Computed values

crystal  symmetry  case  method  remark  result
bare TiN(100) surface  -  band of the antisymmetric Si-C stretch of CH3 bonded to Si (mixed with the rock of CH3 bonded to Si; N-Si stretch of Si bonded to three C and N; the higher in wavenumber of 2 such; one mode per cell) at the reacting site after the step SiMe3Cl → SiMe3* + Cl*, 1.2 nm² cell  PBEsol  not checked against measurements; the product may have lower forms  infrared intensity I⊥ (per cell, field perpendicular to the surface plane) 1.7 km/mol
the gas-phase ion-pair formation e⁻ + CuCp(N2) → Cu(N2)⁺ + Cp⁻ + e⁻  -  -  CCSD(T)//ωB97X-D3(BJ)  not checked against measurements; some of this molecule's thresholds have a large triples correction  Eth (thermochemical, 0 K) 8.68 eV
first transition state in the aqueous cleavage of the Si-O bond of Si(OH)2-O in the ring Si(OH)2O(SiH2O)3 (a cluster model of SiO2) by H2F3⁻  -  3 further explicit waters, etchant at 1 mol/L, associative path; at this point: Si-F forms and H transfer  B3LYP-D4/C-PCM  -  Si–O(leaving group) distance 1.647 Å; imaginary-mode frequency νi (magnitude) 147 1/cm; bond-forming Si–F distance 2.146 Å; forming bond–leaving group bond angle 82 degrees
amorphous gallium zinc oxide with an atomic Ga:Zn ratio of 1:1  -  O atom (bonded to 1 Ga and 2 Zn; 2.75 Å from the defect) at an O vacancy (charge +2; the missing O was bonded to 1 Ga and 2 Zn; nearest metals Zn at 1.9 Å, Ga at 2.4 Å, Zn at 2.4 Å, Ga at 2.7 Å and Zn at 2.8 Å)  r²SCAN  not checked against measurements; a learned potential made the glass; without the cell's charged background, about 0.2 eV higher per unit of positive charge; with the core hole its sign may differ  O 1s binding energy shift without final-state effects, relative to the O average in the defect-free film -0.15 eV; defect-induced initial-state shift in the O 1s binding energy of the same atom 0.35 eV
germanium at the coincidence-lattice interface of molybdenum (110) with the tantalum-terminated (0001) face of WC-type TaN  -  one solute atom per 1.05 nm², matched at 15:14 surface cells, rotated by 0.4°, TaN strained by 1.4% and -0.7%  PBEsol  the same calculation in r2SCAN missed its lab check; an idealized interface, with no sites tried inside the TaN  change in Griffith work of interfacial separation per solute atom (Rice-Wang, negative if embrittling), solute on the TaN fracture surface -0.54 eV
interstitial H in amorphous Ga-Zn oxide (Ga:Zn = 2:1)  -  168-atom sample no. 8  HISS + transition-state theory with r2SCAN prefactors  a learned potential made the glass; the activation energy is too high, to judge by measurements  log10 diffusion coefficient (cm²/s) of the defect with charge +1 at T = 100 °C -19.9; log10 diffusion coefficient (cm²/s) of the defect with charge +1 at T = 200 °C -15.9; log10 diffusion coefficient (cm²/s) of the defect with charge +1 at T = 400 °C -11.4
pyridine on clean Au(111)  -  coverage 0.86 per nm², intact  rev-vdW-DF2  the same calculation in r2SCAN+rVV10 missed its lab check; the real surface's reconstruction is left out  adsorbate binding energy Eb (more negative = stronger binding) -0.74 eV
β-Ga2O3  C2/m, No. 12  Os_Ga, on the Ga site with 6 O neighbours at a mean 2.00 Å, net spin 3 μB at charge +2 and 2 μB at charge +1  r²SCAN  such energies were too low in their lab check  vertical emission energy for recombination of a conduction band electron with the defect in charge state +2 0.99 eV; Franck-Condon photoionization energy for electron release from charge +1 2.60 eV
short-circuited TiN(111)/Al0.67Sc0.33N(0001)/TiN(111) capacitor with a wurtzite film and Ti-terminated electrodes  -  8 cation planes thick, ordered alloy with zigzag chains of the rarer cation, rock-salt TiN strained to fit the film, abrupt single-domain model, with Ru in place of the metal of the electrode's first plane at its top interface, at the top electrode  TASK on r2SCAN+rVV10 geometries  the same calculation in r2SCAN+rVV10 missed its lab check; the electrode is strained by up to 5.6%; an electrode reconstructed; includes any change in the interface's bonding  change in the interfacial barrier EC − EF on ferroelectric switching (P away from minus toward the electrode) -0.05 eV
beta-Si3N4 (0001) (clean surface)  -  reacted B2H6 (split into B2H5 (on N and Si) and H (on Si)), coverage 0.67 per nm²  r2SCAN on r2SCAN+rVV10 geometries  the surface is metastable, as it has a lower form; other products may be lower  adsorbate-induced vacuum level shift relative to the adsorbate-free surface -0.21 eV
Al3Sc  Pm-3m, No. 221  vacancy-mediated Re diffusion, on Al's site, paired with a vacancy of Al, rich limits set by the pure elements or spontaneous vacancies, ignoring other compounds  r²SCAN  this method missed its lab check; diffusion in real samples may be far faster  activation energy for diffusion including vacancy formation in the aluminum-rich limit 3.93 eV; activation energy for diffusion including vacancy formation in the scandium-rich limit 3.28 eV
Ir(PF3)4 adsorbed on Ir(111) with an O precoverage of 5.0 nm⁻²  -  1.61 nm² cell  rev-vdW-DF2  a pose with a barely broken bond is lower; an adsorbed state may be short-lived  shortest Ir_ads–Ir_surf distance 2.77 Å; shortest interfacial F–Ir bond, adsorbate F to surface Ir 2.29 Å; shortest interfacial P–Ir bond, adsorbate P to surface Ir 2.32 Å; maximum Ir-P bond length within the adsorbate 2.36 Å; maximum F-P bond length within the adsorbate 1.72 Å
short-circuited IrO2(100)/Pca2_1-Hf0.5Zr0.5O2(001)/IrO2(100) heterostructure with each electrode terminated by its O plane  -  8 cation planes thick, ordered alloy, rutile IrO2 strained to fit the film, abrupt single-domain model, polarization counted from cubic fluorite, with 1 O added for each outermost cation at its top interface  LDA on r2SCAN+rVV10 geometries  not checked against measurements  [E(P↑) − E(P↓)]/A -1.03 J/m2
low-density a-InGaZnO4 (ρ = 4.75 g/cm³)  -  Ga atom (neighbours O at 1.85, 1.87 and 1.90 Å; nearest metal Ga at 3.23 Å; 2.91 Å from the defect) with the most spin in its sphere at an O vacancy holding one H (charge 0; as H on metal; the missing O was bonded to 2 In, 1 Ga and 1 Zn; nearest metals In at 1.9 Å, In at 2.5 Å, Zn at 2.6 Å, Ga at 2.9 Å and Zn at 3.4 Å)  r²SCAN  not checked against measurements; a learned potential made the glass; it may ionize in a larger cell; this method's Ga and In couplings were 30 to 70% too small in two measured radicals; the isotropic part lacks core polarization; this form is never the stable one in HSE06  ⁶⁹Ga Fermi-contact hyperfine constant 2530 MHz; principal value of A(⁶⁹Ga) with the smallest magnitude 2477 MHz; ⁶⁹Ga hyperfine principal value (intermediate in magnitude) 2478 MHz; largest-magnitude principal value of the ⁶⁹Ga hyperfine tensor 2636 MHz
freestanding (100)-oriented ZrO2 thin film 6 cation layers thick, cut from the ferroelectric orthorhombic Pca2_1 phase  -  polar axis c, with 2 HF taken up on each face per 26 Å² cell  one-shot HSE06 on r2SCAN+rVV10 orbitals and geometries  not checked against measurements; the bare film is only metastable  adsorption energy per HF relative to the bare film (negative if favorable) -1.738 eV
amorphous SiO2 with 4.1 OH per nm²  -  band of the torsion of CH3 bonded to N (mixed with the antisymmetric Hf-N stretch of N bonded to two C and Hf; rock of CH3 bonded to N; one mode per cell) at the reacting site before the step O-H* + O-Hf(C5H5)(NMe2)2* → (O)2Hf(C5H5)(NMe2)* + HNMe2 (earlier: HfCp(NMe2)3 binds at O-H and loses NMe2 as HNMe2), 1.5 nm² cell  PBEsol  such values missed their lab check in r2SCAN+rVV10; one small patch, and a learned potential made the glass  harmonic frequency 315 1/cm
wurtzite GaN with Mg on 12.5% of the cation sites and W on 4.17% of the cation sites  -  stress-free, one quasi-random Ga40Mg6W2N48 cell  r2SCAN+rVV10  this method missed its lab check  electronic dielectric constant in the basal plane 5.57; εzz^∞ (z ∥ c) 5.84
Zn-Ge co-doped wurtzite GaN with 8.33% Zn and 8.33% Ge on the cation sites  -  stress-free, one quasi-random Ga40Zn4Ge4N48 cell, uniform polarization reversal through the layered hexagonal structure  r2SCAN+rVV10  this method missed its lab check; real films switch at far lower fields  intrinsic coercive field from max. dE/dP along the path, forward switching 39.2 MV/cm; backward intrinsic coercive field (maximum-slope estimate from the switching path) 39.6 MV/cm
Si-I  -  Ag_Si, charge +1, spin 1, about Cs symmetry, nucleus: Si with 3 Si at 2.33 to 2.36 Å and 1 Ag at 2.47 Å, 4.12 Å from the atom with the most spin, mean of 2 alike  HSE06  the ground state is unsure; the isotropic part lacks core polarization  smallest-magnitude principal value of the ²⁹Si hyperfine tensor -25.8 MHz; intermediate-magnitude principal value of the ²⁹Si hyperfine tensor -26.6 MHz; ²⁹Si principal hyperfine coupling constant of largest magnitude -78.3 MHz
Ti diffusion along the Σ17 (530)[001] symmetric tilt grain boundary in bcc Mo  -  -  r²SCAN  this method missed its lab check  Q along [001] (formation + migration) 2.72 eV; Q along [3-50] (formation + migration) 3.06 eV
cubic Y2O3  Ia-3  Al on Y's site next to interstitial H, charge 0, spin 1/2, on the Y site with 6 O at a mean 2.28 Å, about C1 symmetry, nucleus: O with 4 Y at 2.25 to 2.29 Å, 2.59 Å from the atom with the most spin  PBEsol on HSE06 geometries  this charge is never the stable one  ¹⁷O A_iso -9.54 MHz; ¹⁷O anisotropic hfi parameter (A∥ − a)/2 -7.25 MHz; ¹⁷O nuclear quadrupole coupling e²Qq/h -0.81 MHz; site spin magnetisation (Voronoi-cell integration) 0.045 electrons
F-terminated Ge(100)-(2×1) (one F per dimer atom)  -  etch step (*Ge)2(*GeF)GeF + Cl2(g) → (*Ge)2GeClF + *GeClF (Cl2 breaking the Ge-Ge dimer bond), 1.28 nm² cell  r2SCAN+rVV10  this method missed its lab check on barriers; a lower path may exist; a state is metallic, and so sensitive to the k-mesh  barrier height ΔE‡ above the adsorbed pre-reaction complex 0.81 eV; ΔE‡ measured from the separated reactants 0.54 eV; reverse barrier 4.05 eV; overall activation energy (maximum energy increase from any state to any subsequent state) 0.81 eV
hydroxylated α-Al2O3(0001), with 15.3 bridging OH per nm²  -  Mg atom (bonded to 2 C, and to 3 O of the surface) of intact adsorbed Mg(EtCp)2, coverage 0.73 per nm²  HSE06 ΔSCF on r2SCAN+rVV10 geometries  not checked against measurements; partly dissociated, with a bond stretched by over 18%  core-level Mg 2p3/2 binding-energy shift (relative to Mg bonded to 10 C in gaseous Mg(EtCp)2) -2.47 eV
amorphous In-Ga-Zn oxide (In:Ga:Zn = 1:1:2)  -  Zn atom (bonded to 4 O at 1.90 to 2.05 Å) (the lower in coupling of 2 such), defect-free, quenched sample 7  LAK on r2SCAN geometries  such values missed their lab check; a learned potential made the glass  ⁶⁷Zn quadrupolar coupling constant C_Q -22.0 MHz
bare AlN(10-10) surface  -  ordered monolayer of the sulfonic acid C10H5F17O3S (R-SO3H → RSO3* + H*, R = 1H,1H,2H,2H-perfluorodecyl, H* on a surface anion), 2.59 molecules per nm², 2 per cell  BEEF-vdW on rev-vdW-DF2 geometries  not checked against measurements  reaction energy per molecule relative to the uncoated surface and gas-phase molecules (negative = favorable) -5.44 eV
SiO2 on Si0.75Ge0.25(110) pseudomorphic to Si  -  O atom (bonded to 2 Si at 1.62 Å with an angle of 138°; 2.2 Å from the defect's centre; 1.8 Å into the amorphous SiO2 from the interface) at a Si dangling bond (backed by two O and one Si) with added Cl (charge 0; 1.8 Å into the amorphous SiO2 from the interface) in a stack  HSE06 ΔSCF  atoms' shifts narrowly missed their lab check; one small model of the interface  O 1s core-level shift relative to the same atom in the defect-free structure 0.20 eV
second transition state in the aqueous cleavage of the Si-C bond of Si(OH)3-CH2SiH3 (a cluster model of SiC or SiCO) by water  -  6 further explicit waters, in pure water, associative path; at this point: Si-C breaks and 2 H transfers  ωB97M-V/SMD//B3LYP-D4  -  Wiberg index of the scissile Si–C bond to the leaving group 0.16; central Si atomic charge (IAO) 1.89 e; IAO charge q(C) of the leaving atom -1.24 e
amorphous indium zinc oxide with an atomic In:Zn ratio of 5:1  -  In atom (bonded to 5 O; 3.44 Å from the defect) at an O vacancy holding one H (charge -1; as H on metal; the missing O was bonded to 3 In; nearest metals In at 1.8 Å, In at 2.1 Å, In at 2.4 Å, In at 3.4 Å and In at 3.6 Å)  r²SCAN  such values missed their lab check, which had only other elements; a learned potential made the glass; it may ionize in a larger cell; metals trap two of the electrons, and in HSE06 such forms are almost never as stable as charge +1  ¹¹⁵In quadrupole coupling C_Q (eQV_zz/h) -390 MHz; EFG tensor asymmetry 0.39
O vacancy near the interface of a HfO2 and SiO2 bilayer on Si(001), HfO2 outermost  -  2.3 Å into the amorphous SiO2 from interface 3, the second interface of SiO2 with HfO2, at a site bonded to 2 Si, Fermi level at the VBM of Si, against O2 molecules  HSE06  one site in one model; not converged with the cell's size; not checked against measurements  formation energy (q = +1) 6.73 eV
amorphous oxide with a metal composition of In:Ga:Zn = 2:3:1  -  In atom (bonded to 7 O; to 6 O without the defect; 3.33 Å from the defect) at an O vacancy with one H 6.0 Å away (charge -1; as H on metal; the missing O was bonded to 1 In and 2 Ga; the metals nearest to the vacant site are In at 2.0 Å, Zn at 2.3 Å, Ga at 2.5 Å, Ga at 3.0 Å and In at 3.1 Å)  r²SCAN  such values missed their lab check, which had only other elements; a learned potential made the glass; it may ionize in a larger cell; metals trap two of the electrons, and in HSE06 such forms are almost never as stable as charge +1  ¹¹⁵In quadrupole coupling C_Q (eQV_zz/h) 203 MHz; EFG tensor asymmetry 0.59
Cu2Al3  P-3m1, No. 164  suspended (0001)-oriented film, 2 nm in thickness,, 20 atomic layers, both faces Al-terminated and cut 0.95 Å above the next Cu layer, 300 K, current along [1-100]  r²SCAN  not checked against measurements; magnetic here, unlike the bulk, perhaps spuriously; another spin state competes  G_ball/W (ΔEF = -0.2 eV) 15.7 G₀/nm; G_ball/W (ΔEF = -0.1 eV) 15.6 G₀/nm; G_ball/W (ΔEF = +0.1 eV) 14.8 G₀/nm; G_ball/W (ΔEF = +0.2 eV) 14.4 G₀/nm
short-circuited TiN(111)/Pca2_1-ZrO2(001)/TiN(111) heterostructure with each electrode terminated by its Ti plane  -  8 cation planes thick, rock-salt TiN strained to fit the film, abrupt single-domain model, polarization counted from cubic fluorite, with 1/2 H added for each outermost cation at its top interface, polarized toward the top interface, at the interface that the polarization points toward  r2SCAN+rVV10  not checked against measurements; the film reconstructed here  areal density of H(film)–Ti(electrode) contacts 10.0 per nm²; smallest interatomic separation between film-side H and electrode-side Ti 1.91 Å; ⟨d⟩ of H(film)–Ti(electrode) contacts 2.02 Å; areal density of O(film)–Ti(electrode) contacts 22.5 per nm²; smallest interatomic separation between film-side O and electrode-side Ti 2.06 Å; ⟨d⟩ of O(film)–Ti(electrode) contacts 2.16 Å